DFT results

Q: What does r2SCAN+U give for rhombohedral CoRhO3 (R3c)?
A: The magnetic moment is 0.40 μB/atom.

Task: estimate the r2SCAN+rVV10 result for tetragonal AgCuAl2Te4 (I-4).
Answer: magnetic moment 0.00 μB/atom

Q: What does r²SCAN give for tetragonal Hf3Zr3Os4Cd3 (I4mm)?
A: The magnetic moment is 0.00 μB/atom.

Q: What does r²SCAN give for In2Zr9N8 (P-3m1)?
A: The magnetic moment is 0.00 μB/atom.

Q: What does r²SCAN give for monoclinic AgAlP2S6 (C2)?
A: The magnetic moment is 0.00 μB/atom.

Task: estimate the HSE06 result for cobalt blue (CoAl2O4).
Answer: magnetic moment 0.00 μB/atom

Task: estimate the r2SCAN+rVV10 result for trigonal BaY2Hf4Se12 (P-31m).
Answer: magnetic moment 0.00 μB/atom

Q: What does r²SCAN give for cubic MgMo3C3 (Pm-3m)?
A: The magnetic moment is 0.00 μB/atom.

Q: What does BEEF-vdW give for hexagonal Ca2NiCuAs2 (P-6m2)?
A: The magnetic moment is 0.00 μB/atom.

Q: What does r2SCAN+rVV10 give for Sr24WSi7O8 (Pm)?
A: The magnetic moment is 0.00 μB/atom.

Q: What does r²SCAN give for Ag3Ge5As6 (I-43m)?
A: The magnetic moment is 0.00 μB/atom.

Q: What does r²SCAN give for antiperovskite CoNi3N?
A: The magnetic moment is 0.63 μB/atom.